Simulation summary

| Formula | Space group | System | Method | Remark | Result |
|---|---|---|---|---|---|
| wurtzite GaN | P63mc | C on N's site next to Cd on Ga's site | HSE06 | C_N–Cd_Ga(+4) may not be converged | metastable transition level (+4/+3) above E<sub>v</sub> 1.39 eV; metastable transition level (+4/+3) below E<sub>c</sub> 1.81 eV |
| alpha-quartz SiO2 | P3221 | Ge on Si's site next to S on O's site | r²SCAN | - | metastable double donor level (+2/+1) above E<sub>v</sub> -0.68 eV |
| monoclinic HfO<sub>2</sub> | - | Hf-site Ca paired with Hf-site Al | r²SCAN | the host may rearrange around Al_Hf–Ca_Hf(-1) | metastable double acceptor level (-1/-2) above E<sub>v</sub> 1.00 eV |
| 4H-SiC | - | O interstitial paired with C-site P | HSE06 | P_C–O_i(+1) is lower with its parts further apart | metastable donor level (+1/0) above E<sub>v</sub> 2.99 eV; metastable donor level (+1/0) below E<sub>c</sub> 0.15 eV |